NaSb (P2_1/c, monoclinic), neutral Sb vacancy defect (VSb) (site 2 of 2), Sb-rich environment, 32 atoms per supercell | r2SCAN | formation energy E_f 1.21 eV
ordered Hf0.8Zr0.2N (R-3m, rhombohedral), neutral N vacancy defect (VN) (site 3 of 3), 30-atom supercell, referenced to the pure elements | PBE | formation energy E_f 3.14 eV
Ga3Al3P5As (P1, triclinic), neutral interstitial P (P_{i}), 24-atom supercell, referenced to the pure elements | revPBE (remark: doubtful: it includes the strain energy of another functional's geometry) | formation energy E_f 3.52 eV
hcp Hf, neutral vacancy (VHf), 36-atom supercell, referenced to the pure elements | PET-OMat-S (machine-learned potential) | formation energy E_f 2.32 eV; vs expt.: Hf (α (hcp), P63/mmc): vacancy formation energy 2.45 eV
ordered Ge0.5SiSn0.5C (P3m1, trigonal), neutral Sn antisite on the C site (SnC) (next to 3 Si and 1 Sn), 24-atom supercell, referenced to the pure elements | PBEsol | formation energy E_f 0.48 eV
spinel MgAl2S4, neutral Mg vacancy defect (VMg), 28-atom supercell, referenced to the pure elements | LAK (remark: doubtful: it includes the strain energy of another functional's geometry) | formation energy E_f 5.74 eV
ScBi2FeO6 (R3, rhombohedral), neutral O vacancy defect (VO) (site 1 of 2), 30-atom supercell, referenced to the pure elements | r2SCAN (remark: not the ground state; doubtful: it includes the strain energy of another functional's geometry) | formation energy E_f 4.63 eV
ordered InSe0.75S0.25 (P3m1, trigonal), neutral S vacancy defect (VS), 32-atom supercell, referenced to the pure elements | PBE+D3(BJ) | formation energy E_f 2.68 eV
GaAlN2 (P3m1), neutral Al vacancy, 36-atom cell, from the pure elements | PET-OMat-S (machine-learned potential) | formation energy E_f 9.19 eV
NaMgF3 (Pnma, orthorhombic), neutral F vacancy defect (VF) (3-fold site), 40-atom supercell, referenced to the pure elements | PBEsol | formation energy E_f 6.65 eV
ZrTiSi2 (Pmn21), neutral Ti vacancy, 32-atom cell, from the pure elements | PET-OMat-S (machine-learned potential) | formation energy E_f 3.02 eV
beta-Nb2N (P-31m, trigonal), neutral N vacancy defect (VN) (site 1 of 2), Nb-rich environment, 27 atoms per supercell | r2SCAN (remark: doubtful: it includes the strain energy of another functional's geometry) | formation energy E_f 0.44 eV
Ga8Se7S (P3m1), neutral H interstitial, 48-atom cell, from the pure elements | PBE+D3(BJ) | formation energy E_f 1.53 eV
PtPBr (P3m1, trigonal), neutral P vacancy defect (VP), 27-atom supercell, referenced to the pure elements | PET-MAD-S 1.6 (machine-learned potential) (remark: doubtful: it includes the strain energy of another functional's geometry) | formation energy E_f 2.32 eV
Ta2NbC3 (P-3m1), neutral Nb vacancy, 24-atom cell, from the pure elements | PBE (remark: doubtful: it includes the strain energy of another functional's geometry) | formation energy E_f 3.85 eV
GeS (R3m), neutral Ge vacancy, 32-atom cell, Ge-rich | PBEsol | formation energy E_f 0.56 eV
GeSb2Se4 (R3m, rhombohedral), neutral Sb vacancy defect (VSb) (site 2 of 2), 28-atom supercell, referenced to the pure elements | MS2 (remark: doubtful: it includes the strain energy of another functional's geometry) | formation energy E_f 0.78 eV
GaAl6P7 (Cm, monoclinic), neutral Al vacancy defect (VAl) (site 5 of 6), 42-atom supercell, referenced to the pure elements | r2SCAN | formation energy E_f 5.43 eV
TiZrPTe2, neutral Ti vacancy defect (VTi) in a sheet, 35-atom supercell, referenced to the pure elements | PET-MAD-S 1.6 (machine-learned potential) | formation energy E_f 3.81 eV
HfSTe (P3m1), neutral S-on-Te antisite, 27-atom cell, from the pure elements | PBEsol (remark: doubtful: it includes the strain energy of another functional's geometry) | formation energy E_f -1.32 eV
2H-MoSe2, neutral Se vacancy defect (VSe), Se-rich environment, 24 atoms per supercell | vdW-DF (remark: doubtful: it includes the strain energy of another functional's geometry) | formation energy E_f 2.28 eV
K4Na4AsPCl2 (Pm), neutral P interstitial, 24-atom cell, from the pure elements | PET-OMat-S (machine-learned potential) | formation energy E_f 0.43 eV
BaPbHf2O6 (Pmm2), neutral Hf vacancy, 30-atom cell, from the pure elements | SevenNet-0+D3(BJ) (machine-learned potential) | formation energy E_f 14.55 eV
GaAl2BAs4 (Pm, monoclinic), neutral As vacancy defect (VAs) (site 4 of 4), 32-atom supercell, referenced to the pure elements | PBEsol (remark: doubtful: it includes the strain energy of another functional's geometry) | formation energy E_f 3.13 eV
NbS2, neutral Nb-on-S antisite in a sheet, 36-atom cell, S-rich | PBEsol | formation energy E_f 5.94 eV
ordered InP0.25As0.75 (P3m1, trigonal), neutral As vacancy defect (VAs) (site 2 of 3), 32-atom supercell, referenced to the pure elements | MACE-MPA-0 (machine-learned potential) | formation energy E_f 1.96 eV
tetragonal ZrH2, neutral Zr vacancy defect (VZr), H-rich environment, 24 atoms per supercell | r2SCAN (remark: doubtful: the cell, or its vacuum, may be too small for this result) | formation energy E_f 0.92 eV
SiC (P6_3/mmc, hexagonal), neutral C vacancy defect (VC), Si-rich environment, 36 atoms per supercell | PBEsol | formation energy E_f 1.91 eV
BiSbSe2Te, neutral Se vacancy defect (VSe) (next to 2 Bi and 1 Sb) in a sheet, 20-atom supercell, referenced to the pure elements | PBEsol | formation energy E_f 1.35 eV
Ga2TeSe (P3m1), neutral Se vacancy (site 2 of 2), 32-atom cell, from the pure elements | PBE+D3(BJ) (remark: doubtful) | formation energy E_f 3.10 eV
In2CO (R3m, rhombohedral), neutral interstitial O (O_{i}), 28-atom supercell, referenced to the pure elements | r2SCAN+D3(BJ)-ATM (remark: doubtful: it includes the strain energy of another functional's geometry) | formation energy E_f -1.42 eV
ordered CsMgBr1.5I1.5 (P-6m2, hexagonal), neutral Mg vacancy defect (VMg), 30-atom supercell, referenced to the pure elements | PBEsol | formation energy E_f 5.01 eV